DFT results

When KBaTiNbO6 (space group R3m, #160) is calculated with r²SCAN, the density ρ is 5.28 g/cm3, the E_hull (compound itself excluded from the hull) is 6 meV per atom and the E_coh per atom is 6.19 eV atom⁻¹. We ran OFR2 on Mn2IrGa (space group F-43m) and found that its density ρ is 12.12 g/cm3 and its density of states at the Fermi level is 0.39 per eV per atom.